Computed values

According to r2SCAN+rVV10, the coincidence interface of B20 CoSi(001) with two sheets of graphene (4:15 coincidence cell, 15° rotation, graphene strained 0.8% and -3%) (remark: an idealized interface; the interface was relaxed in a higher electronic state) has a minimum Co-C separation across the interface of 3.15 Å and a minimum Si-C separation across the interface of 3.19 Å.

According to r2SCAN+rVV10, the coincidence interface of Si-terminated CoSi2(111) with two sheets of graphene (matched at 3:7 surface cells, rotated by 10.9°, graphene strained by 0.1% and 0.1%) (remark: an idealized interface) has a minimum Co-C separation across the interface of 4.15 Å and a minimum Si-C separation across the interface of 3.40 Å.